Calculated properties

[TASK] BaSiO3 (R-3m, no. 166), -4.5% uniaxial strain along [1-100]: calculated E_g (direct) = 6.044 eV
[HSE06+D3(BJ)] HfSnSe2Te2 (P-3m1, no. 164): atomic volume = 26.3 Å3/atom
[PET-OMAD-S (machine-learned potential)] BaMgSbF (P4/nmm) (remark: without LO-TO splitting): maximum zone-center phonon frequency (no LO-TO splitting) = 272 cm-1
[MS1] Al8NP7 (P-4m2, no. 115): CBM effective mass = 0.30 m0
[DFT-r2SCAN] La2ScAlO6 (R-3, no. 148): lattice parameter a = 5.574 angstrom, cell length c = 13.45 angstrom, ρ = 6.136 g/cm3, mean nearest-neighbour (NN) spacing = 2.032 angstrom
[DFT-HSE06] W5Fe (P4/mmm, no. 123): formation energy from the elements = 0.14 eV per atom
[DFT-r2SCAN] R-Nb2O5 (C2/m, no. 12): shortest Nb nearest-neighbour distance = 1.774 angstrom, distance from niobium to the furthest atom in its first coordination sphere = 2.208 angstrom
[r2SCAN+D3(BJ)] HfTiS4 (P-3m1): atomic volume = 20.7 Å3/atom
[vdW-DF3-opt2] MgCdTe2 (P4/mmm): density of electronic states g(E) within roughly 0.2 eV on either side of the Fermi level = 0.349 states/eV per atom, average electron speed at the Fermi level = 3.963 10⁵ m/s
[TASK] RbClF (I4/mmm, no. 139): calculated E_g (direct) = 4.094 eV
[AM05] Au2MgSiSe2Te2 (C2, no. 5): CBM effective mass = 0.44 m0
[HSE06+D3(BJ)] InAsS3 (Cmc21, no. 36): calculated E_g (direct) = 2.007 eV, harmonic mean of the directional hole effective masses = 0.574 m0
[DFT-HSE06] Ga4SiO4 (I-4, no. 82): calculated E_g (direct) = 2.500 eV
[DFT (LDA)] In6N2AsPSb2 (Cm, no. 8) (remark: doubtful: it includes the strain energy of another functional's geometry): formation energy from the elements = 0.03 eV per atom
[DFT-PBEsol] LaCN2Br (P21/m, no. 11): mean clamped-ion dielectric constant = 5.286, mean long-wavelength refractive index = 2.299
[DFT-r2SCAN] BaSr2CoSi2O8 (P-3m1, no. 164): formation energy from the elements = -2.97 eV per atom
[SevenNet-0 (machine-learned potential)] MgAl2Ge2 (P-3m1, no. 164) (remark: without LO-TO splitting): maximum zone-center phonon frequency (no LO-TO splitting) = 249 cm-1
[rVV10] Au3Ga3SSe5 (Cm, no. 8): atomic volume = 25.7 Å3/atom
[GW (G0W0 from r2SCAN)] BaS (R3m, no. 160): calculated E_g (direct) = 4.051 eV [experiment: BaS (phase not stated): smallest direct gap 3.94 eV (2 K, at X)]
[r2SCAN+D3(BJ)] ZrSnS4 (P2/m, no. 10): ρ = 4.061 g/cm3, mean nearest-neighbour (NN) spacing = 2.554 angstrom, lattice parameter a = 5.903 angstrom, cell parameter along the b axis = 3.654 angstrom, cell length c = 6.415 angstrom, lattice angle β of the conventional cell = 91.50 °
[rVV10] TiGeS2Se2 (P-3m1, no. 164): elastic modulus C33 = 40.52 GPa, elastic modulus C44 = 6.40 GPa, Poisson's ratio (Voigt–Reuss–Hill average) = 0.303
[DFT-PBEsol] Ga2AlAsSb2 (Imm2, no. 44): polycrystalline longitudinal sound velocity = 4.510 km s⁻¹, shear sound speed (polycrystalline) = 2.585 km s⁻¹, Debye temperature derived from elastic moduli = 286.4 K
[DFT-r2SCAN] RuS2 (P42/mnm, no. 136): formation energy from the elements = -0.40 eV per atom [experiment: RuS2 (Pa-3): formation enthalpy -49.2 kcal/mol (298 K)]
[DFT (LDA)] Li3TaS4 (P-43m, no. 215) (remark: doubtful): CBM effective mass = 1.22 m0